First-principles data

1. O adsorbed on monolayer Mo on Tc(0001): the mean of r2SCAN and BEEF-vdW O adsorption energy at 1/4 ML coverage -4.37 eV, out-of-plane O vibration frequency at 1/4 monolayer 523 cm^-1, energy to exchange the top two layers with adsorbed oxygen 0.25 eV/atom
2. O adsorbed on monolayer Pt on Au(111): the mean of r2SCAN and BEEF-vdW O adsorption energy at 1/4 ML coverage -1.51 eV, differential Ead of O (θ from 1/4 to 1/2 ML) -0.93 eV, differential adsorption energy of oxygen on going from 1/2 to 1 monolayer 0.37 eV, work-function change Δφ at 1/4 monolayer -0.08 eV, out-of-plane O vibration frequency at 1/4 monolayer 386 cm^-1, energy to exchange the top two layers with adsorbed oxygen 0.39 eV/atom
3. oxygen on a monolayer of Cu on Ru on Rh(111): BEEF-vdW (VASP, free layers: 2, k points: 12, layers: 4) O adsorption energy at 1/4 ML coverage -1.80 eV
4. O adsorbed on monolayer Cu on Ir(111): the mean of r2SCAN and BEEF-vdW O adsorption energy at 1/4 ML coverage -1.93 eV, differential Ead of O (θ from 1/4 to 1/2 ML) -0.82 eV, energy to exchange the top two layers with adsorbed oxygen 0.17 eV/atom
5. O adsorbed on monolayer Pd on Pt(111) under -2% strain: the mean of r2SCAN and BEEF-vdW O adsorption energy at 1/4 ML coverage -1.13 eV, work-function change Δφ at 1/4 monolayer 0.58 eV, energy to exchange the top two layers with adsorbed oxygen 0.038 eV/atom
6. atomic oxygen on the Rh monolayer supported on Ru/Os(0001): HSE06 (our DFT code, free layers: 2, layers: 4) O adsorption energy at 1/4 ML coverage -1.75 eV, work-function change Δφ at 1/4 monolayer 0.55 eV
7. O/Sc(0001) system at an applied strain of +0.7%: HSE06 (our DFT code) O adsorption energy at 1/4 ML coverage -6.82 eV, work-function change Δφ at 1/4 monolayer -0.25 eV
8. O adsorbed on monolayer Co on Ni(111) under -3.5% strain: r2SCAN (our DFT code, four layers) O adsorption energy at 1/4 ML coverage -2.60 eV, work-function change Δφ at 1/4 monolayer 0.69 eV
9. oxygen on a monolayer of Rh on Ir(111) at +3% strain: HSE06 (our DFT code, free layers: 2, k points: 12, layers: 4) O adsorption energy at 1/4 ML coverage -2.21 eV, work-function change Δφ at 1/4 monolayer 0.61 eV
10. O adsorbed on monolayer Ni on Cu(111) under -1% strain: BEEF-vdW (Quantum ESPRESSO, free layers: 2, k points: 10, layers: 4, smearing ev: 0.1) O adsorption energy at 1/4 ML coverage -2.46 eV
11. O on Ir(111): HSE06 (our DFT code, free layers: 2, layers: 7, spin orbit: False) O adsorption energy at 1/4 ML coverage -1.73 eV
12. oxygen adsorbed on -3%-strained Al(111) with a subsurface Mg layer: the mean of r2SCAN and BEEF-vdW (remark: a layer is far from its own lattice) O adsorption energy at 1/4 ML coverage -4.23 eV, differential Ead of O (θ from 1/4 to 1/2 ML) -4.34 eV, energy to exchange the top two layers with adsorbed oxygen -0.008 eV/atom
13. O adsorbed on monolayer Tc on Os(0001): r2SCAN (VASP, free layers: 2, k points: 12, layers: 4, spin orbit: False) O adsorption energy at 1/4 ML coverage -3.90 eV, out-of-plane O vibration frequency at 1/4 monolayer 526 cm^-1
14. oxygen on a monolayer of Rh on Au(111) at +1% strain: BEEF-vdW (VASP) O adsorption energy at 1/4 ML coverage -2.92 eV, differential Ead of O (θ from 1/4 to 1/2 ML) -2.27 eV
15. O/Os(0001) system at an applied strain of -1.3%: the mean of r2SCAN and BEEF-vdW O adsorption energy at 1/4 ML coverage -2.45 eV, out-of-plane O vibration frequency at 1/4 monolayer 515 cm^-1, energy to exchange the top two layers with adsorbed oxygen 0.00 eV/atom
16. O/Ni(111) system at an applied strain of +2%: BEEF-vdW (VASP, free layers: 2, k points: 12, layers: 4) O adsorption energy at 1/4 ML coverage -2.26 eV, work-function change Δφ at 1/4 monolayer 0.86 eV
17. oxygen on a monolayer of Re on Pd(111): r2SCAN (VASP) O adsorption energy at 1/4 ML coverage -3.64 eV, differential Ead of O (θ from 1/4 to 1/2 ML) -3.49 eV
18. oxygen adlayer on Ag(111) with the second metal layer replaced by Au: the mean of r2SCAN and BEEF-vdW O adsorption energy at 1/4 ML coverage -0.45 eV, work-function change Δφ at 1/4 monolayer 1.07 eV, energy to exchange the top two layers with adsorbed oxygen 0.14 eV/atom
19. O on Zn(0001): the mean of r2SCAN and BEEF-vdW O adsorption energy at 1/4 ML coverage -1.78 eV, differential Ead of O (θ from 1/4 to 1/2 ML) -1.34 eV, differential adsorption energy of oxygen on going from 1/2 to 1 monolayer 1.30 eV, work-function change Δφ at 1/4 monolayer 1.45 eV, out-of-plane O vibration frequency at 1/4 monolayer 417 cm^-1, energy to exchange the top two layers with adsorbed oxygen 0.00 eV/atom
20. O/Th(111) system at an applied strain of -3%: the mean of r2SCAN and BEEF-vdW O adsorption energy at 1/4 ML coverage -5.23 eV, differential Ead of O (θ from 1/4 to 1/2 ML) -5.18 eV, work-function change Δφ at 1/4 monolayer 0.00 eV, out-of-plane O vibration frequency at 1/4 monolayer 337 cm^-1, energy to exchange the top two layers with adsorbed oxygen 0.00 eV/atom
21. oxygen on a monolayer of Fe on Co on Fe(110) at +8% strain: BEEF-vdW (Quantum ESPRESSO, free layers: 2, k points: 12, layers: 4) (remark: a layer is far from its own lattice) O adsorption energy at 1/4 ML coverage -3.37 eV
22. O adsorbed on monolayer Tc on Pt(111) under +2.4% strain: the mean of r2SCAN and BEEF-vdW O adsorption energy at 1/4 ML coverage -4.02 eV, differential Ead of O (θ from 1/4 to 1/2 ML) -3.51 eV, differential adsorption energy of oxygen on going from 1/2 to 1 monolayer -3.08 eV, work-function change Δφ at 1/4 monolayer -0.10 eV, out-of-plane O vibration frequency at 1/4 monolayer 437 cm^-1, energy to exchange the top two layers with adsorbed oxygen 0.58 eV/atom
23. O adsorbed on monolayer Al on W(110): r2SCAN (VASP, free layers: 2, k points: 12, layers: 6, spin orbit: False) O adsorption energy at 1/4 ML coverage -4.73 eV, differential Ead of O (θ from 1/4 to 1/2 ML) -4.36 eV
24. O adsorbed on monolayer Co on Cu(111) under +3% strain: r2SCAN (our DFT code, free layers: 2, k points: 12, layers: 4) O adsorption energy at 1/4 ML coverage -3.50 eV
25. oxygen on V(110) at +0.5% strain: BEEF-vdW (VASP, free layers: 3, k points: 12, layers: 6) O adsorption energy at 1/4 ML coverage -4.91 eV, out-of-plane O vibration frequency at 1/4 monolayer 493 cm^-1
26. oxygen adsorbed on +2%-strained Ru(0001) with a subsurface Os layer: the mean of r2SCAN and BEEF-vdW O adsorption energy at 1/4 ML coverage -2.91 eV, differential Ead of O (θ from 1/4 to 1/2 ML) -2.26 eV, energy to exchange the top two layers with adsorbed oxygen 0.19 eV/atom
27. O adsorbed on monolayer Pt on Ir(111) under +2% strain: r2SCAN (VASP, free layers: 2, k points: 12, layers: 6, spin orbit: False) O adsorption energy at 1/4 ML coverage -0.90 eV, out-of-plane O vibration frequency at 1/4 monolayer 455 cm^-1
28. oxygen on Pt(111): the mean of r2SCAN and BEEF-vdW O adsorption energy at 1/4 ML coverage -1.06 eV, differential Ead of O (θ from 1/4 to 1/2 ML) -0.53 eV, differential adsorption energy of oxygen on going from 1/2 to 1 monolayer 0.6 eV, work-function change Δφ at 1/4 monolayer 0.12 eV, out-of-plane O vibration frequency at 1/4 monolayer 461 cm^-1, energy to exchange the top two layers with adsorbed oxygen 0.00 eV/atom
29. oxygen on a monolayer of Re on W(110) at -3% strain: BEEF-vdW (VASP, free layers: 2, layers: 4) O adsorption energy at 1/4 ML coverage -3.16 eV, differential Ead of O (θ from 1/4 to 1/2 ML) -2.93 eV
30. O adsorbed on monolayer Rh on Ru(0001): the mean of r2SCAN and BEEF-vdW O adsorption energy at 1/4 ML coverage -1.86 eV, out-of-plane O vibration frequency at 1/4 monolayer 466 cm^-1, energy to exchange the top two layers with adsorbed oxygen -0.065 eV/atom
31. O/Cu(111) system at an applied strain of +5%: RPA (VASP, free layers: 2, k points: 12, layers: 4) O adsorption energy at 1/4 ML coverage -1.82 eV
32. O adsorbed on monolayer Al on Ag(111) under +3% strain: PET-MAD (a learned potential) O adsorption energy at 1/4 ML coverage -5.27 eV, differential Ead of O (θ from 1/4 to 1/2 ML) -5.65 eV, differential adsorption energy of oxygen on going from 1/2 to 1 monolayer -6.90 eV, out-of-plane O vibration frequency at 1/4 monolayer 303 cm^-1